Computed values

crystal; symmetry; case; method; electron affinity [eV]
monoclinic CuSb4AlTe8; C2/m, #12; sheet, 2-layer slab; rev-vdW-DF2; 3.49
rhombohedral Hg5SSe4; R3m, #160; (11-20) surface, 4.3 Å thin film; GGA-PBEsol; 4.22